{"formula": "a free-standing (100) film of 6 cation layers cut from antipolar orthorhombic (Pbca) HfO2", "case": "indexed on a 10.0 × 5.2 × 5.0 Å cell, with 2 × (O added as a peroxide) on each face per 26 Å² cell", "xc": "HSE06 on r²SCAN+rVV10 geometries", "remark": "not checked against measurements; the k-mesh can miss a band edge", "ionization potential (IP) at the face with the higher vacuum level [eV]": 8.86, "ionization potential (IP) at the face with the lower vacuum level [eV]": 7.39, "EEA on the high-vacuum-level side of the film [eV]": 4.64, "electron affinity of the surface with the lower vacuum level [eV]": 3.17, "computed energy gap (counting any surface states) [eV]": 4.22}